According to harmonic transition-state theory on rev-vdW-DF2, the reaction cyclo[CH2CH2CH2CH2CHCH]* → cyclo[CH2CH2CH2CHCHCH]* + H* on Pt(111) (remark: this method missed its lab check on barriers) has a log10 of the forward rate constant in s⁻¹ (200 °C) of 7.9, a log10 of the forward rate constant in s⁻¹ (300 °C) of 8.7, a log10 of the forward rate constant in s⁻¹ (400 °C) of 9.3, a log10 of the backward rate constant in s⁻¹ (300 °C, per site at unit coverages) of 4.7 and a log10 of the reaction probability per collision from the gas (300 °C) of 0.0. At the harmonic transition-state theory on r2SCAN+rVV10//rev-vdW-DF2 level, the reaction Ni(Me-amd)* → Ni* + Me-amd* on Si-terminated NiSi2(111) precovered with 15.6 Ni per nm² (1.15 nm² cell, Me-amd: N,N'-dimethylacetamidinate) (remark: the same calculation in rev-vdW-DF2 missed its lab check on clean surfaces' barriers; the saddle has no imaginary mode on a rigid slab) shows a log10 of the forward rate constant in s⁻¹ (200 °C) of 5.6, a log10 of the forward rate constant in s⁻¹ (300 °C) of 6.8, a log10 of the forward rate constant in s⁻¹ (400 °C) of 7.6 and a log10 of the backward rate constant in s⁻¹ (300 °C, per site at unit coverages) of 9.6.